OH adsorbed on an amorphous Al2O3 surface carrying 7.2 F per nm², 0.90 intact molecules per nm² by r2SCAN+rVV10 (remark: one small patch, and a learned potential made the glass; the surface is metastable, as it has a lower form) -> d_min(O_ads-Al_surf) 1.83 angstrom, shortest O-H···F hydrogen bond length, from adsorbate H to acceptor F 1.71 angstrom, largest change in oxygen-hydrogen bond length on adsorption 0.005 angstrom